DFT results

orthorhombic K$_4$Au$_4$Se$_7$S in Imm2 was studied in PBEsol+D3 (remark: doubtful: it includes the strain energy of another functional's geometry), where its formation energy referenced to the P4/mbm phases of KAuSe$_2$ and KAuS$_2$ equals 1.460 meV atom⁻¹.